Calculated properties

BaSnZr2O6 in Pmm2, -1.2% biaxial strain in the (010) plane | MACE-MPA-0 (machine-learned potential) | cell volume per atom 15.1 Å³ per atom
ordered Cd₀.₅Zn₀.₅S in No. 115, -3% uniaxial strain along [100] | Stillinger-Weber (force field) | cell volume per atom 21.9 Å³ per atom
HfSi2N4 in Pm | PET-MAD-S 1.6 (machine-learned potential) | cell volume per atom 12.0 Å³ per atom
ordered TiGe₀.₅Si₁.₅ in No. 13, -1% biaxial strain in the (001) plane | PET-OMat-S (machine-learned potential) | cell volume per atom 14.4 Å³ per atom